First-principles data

1. AgCrNpO6 [P-31c]: DFT-HSE06 calculated band gap 0.00 eV
2. In₆O₁₂Re [R3̄]: DFT-HSE06 calculated band gap 1.52 eV
3. Ca₃EuI₈ [R3̄m]: DFT-HSE06 calculated min. direct gap 3.24 eV, calculated Eg (with SOC) 2.93 eV
4. Mn₂O₂₀Ta₆Zn₃ [P1]: r2SCAN+U average Bader volume per Zn atom 9.8 Å³, average Bader volume per Mn atom 10.2 Å³, average Bader volume per Ta atom 9.0 Å³, average Bader volume per O atom 13.3 Å³
5. CsNaNpBr5 [C2/c]: r2SCAN+U minimum sodium–bromine bond distance d_min 2.82 Å, minimum neptunium–bromine bond distance d_min 2.90 Å, minimum cesium–bromine bond distance d_min 3.62 Å
6. Br₆CaCsPu [P3̄1c]: r2SCAN+U ΔHf -2.13 eV/atom
7. C₁₀H₁₂CoN₂O₈S₂ [C2/c]: r2SCAN+rVV10 number of 2p electrons per nitrogen atom in filled states 3.3, centre of gravity of the occupied N 2p states with respect to the top of the valence band -5.24 eV, number of 1s electrons per hydrogen atom in filled states 0.5, centre of gravity of the occupied H 1s states with respect to the top of the valence band -7.07 eV, number of 3d electrons per cobalt atom in filled states 7.2, centre of gravity of the occupied Co 3d states with respect to the top of the valence band -1.86 eV
8. Heusler AlFe₂V: DFT-r2SCAN linear pressure coefficient of Eg -4.0 meV/GPa, calculated hydrostatic deformation potential of the gap (dE_g/dlnV) 0.96 eV, calculated aV (lowest direct gap) 0.83 eV, bulk modulus (K) 239 GPa
9. Ca₂GaSn₂ [P4/mbm]: DFT-r2SCAN average volume per atom 27.2 Å³ per atom
10. AgNiZn₄ [C2/m]: DFT-r2SCAN number of 3d electrons per nickel atom in filled states 9.1, barycentre of the filled part of the Ni 3d band referenced to the Fermi energy -1.71 eV, number of 4d electrons per silver atom in filled states 9.9, barycentre of the filled part of the Ag 4d band referenced to the Fermi energy -5.58 eV, number of 3d electrons per zinc atom in filled states 10, barycentre of the filled part of the Zn 3d band referenced to the Fermi energy -7.78 eV
11. BiCl₆Cs₂Na [R3̄]: r2SCAN+rVV10 shifted to the HSE06 gap lowest photon energy with direct absorption coefficient α_dir ≥ 1 μm⁻¹ 4.87 eV, calculated onset–gap separation (E_onset − E_gap) 0.17 eV, lowest photon energy with direct absorption coefficient α_dir ≥ 10 μm⁻¹ 4.98 eV, optical absorption coefficient for vertical transitions at a wavelength of 589 nm 0.00 per μm, theoretical maximum power conversion efficiency of a 0.5 μm thick solar cell from direct absorption 0.0 %
12. Ni8ZnSi2 [C2/m]: DFT-r2SCAN average Bader volume per Ni atom 10.9 Å³, average Bader volume per Zn atom 10.9 Å³, average Bader volume per Si atom 10.1 Å³
13. V3Fe4Al [Pmmm]: DFT-r2SCAN resistivity × MFP, worst axis 14.3 ×10⁻¹⁶ Ω m², spin polarization of the current 31 %
14. O₂SY₂ [P6₃/mmc]: DFT-r2SCAN valence-band hole effective mass within the ab plane 0.94 mₑ, hole mass parallel to the c-axis 6.1 mₑ
15. GdKPo₂ [R3̄m]: r2SCAN+rVV10 minimum gadolinium–polonium bond distance d_min 3.20 Å, minimum potassium–polonium bond distance d_min 3.55 Å
16. As₂Bi₃Sc₆Te [C2/m]: DFT-r2SCAN ΔHf -1.16 eV/atom
17. Mg₃N₆PuZr₂ [C2/m]: DFT-r2SCAN magnetic moment per atom 0.33 μB per atom
18. KAgSnBr6 [P-31c], 119Sn Mössbauer spectrum: r2SCAN+rVV10 δ(Sn) relative to CaSnO₃ or SnO₂ 1.07 mm/s, Sn quadrupole splitting 0.03 mm/s, tin electric field gradient (Vzz) -0.31 ×10²¹ V/m², asymmetry parameter of the electric field gradient at Sn 0.00
19. DyLiO₁₂P₄ [C2/c]: DFT-r2SCAN hole mass parallel to the c-axis 14 mₑ, mh* normal to the bc plane 22 mₑ, b-axis hole effective mass 29 mₑ
20. GeI₆Pb₂ [R3̄m]: r2SCAN+rVV10 electron effective mass 0.43 mₑ
21. In₂O₆Zn₃ [R3m]: DFT-r2SCAN minimum zinc–oxygen bond distance d_min 1.94 Å, minimum indium–oxygen bond distance d_min 1.97 Å
22. CaMg4Zn [Pmma]: DFT-r2SCAN reflectance at a wavelength of 450 nm 80 %, reflectance at a wavelength of 550 nm 79 %, reflectance at a wavelength of 633 nm 79 %, reflectance at a wavelength of 650 nm 79 %
23. CoMnAlO4 [P4122]: r2SCAN+U modulus of rigidity (G) 78.7 GPa, Young's modulus 208 GPa, Poisson's ratio 0.33, ρ_calc 4.94 g/cm^3, bulk modulus (K) 199 GPa, universal anisotropy index A^U 0.57
24. AgCa₂Sr [Cmcm]: DFT-r2SCAN elastic stiffness constant C44 3.5 GPa, elastic stiffness constant C55 15.7 GPa, elastic stiffness constant C66 13.6 GPa
25. CaO₆SeTi [P3̄1c]: DFT-r2SCAN ΔHf -2.21 eV/atom
26. Au₃SbTe [R3m]: r2SCAN+rVV10 abs. cross section per particle volume (small sphere in water, 400–700 nm) 9.0 μm²/μm³, abs. cross section per particle volume (small sphere in water, 700–1350 nm) 1.8 μm²/μm³
27. Pb₃SbZr₅ [P6₃/mcm]: DFT-r2SCAN elastic stiffness constant C11 196 GPa, elastic stiffness constant C12 72.7 GPa, elastic stiffness constant C13 53.5 GPa, elastic stiffness constant C33 193 GPa, elastic stiffness constant C44 58.6 GPa
28. AlO₆RhSr₂ [Fm3̄m]: DFT-r2SCAN unscreened free-carrier plasma energy ħω_p 2.13 eV, lowest bulk plasmon energy 1.35 eV, spectral width of the transmission window above the plasmon 0.16 eV, solar absorptance at zero transmittance 72 %, luminous transmittance T_lum for a 10 nm thin film 81 %, mean interband ε″ (800–2500 nm) 7.6
29. AuCs₂NbS₄ [Fddd]: r2SCAN + SOC band gap Eg including spin-orbit coupling (r2SCAN) 1.92 eV
30. Br₆KTiTl₂ [P1̄]: r2SCAN+U+rVV10 ΔHf -1.34 eV/atom
31. azurite (Cu₃(CO₃)₂(OH)₂): DFT-r2SCAN electron effective mass 9.60 mₑ
32. SrAg2Au10 [Fmmm]: DFT-r2SCAN perceptual lightness L* 85, colour parameter a* 2, CIE 1976 b* coordinate 17, C* (CIELAB color) 17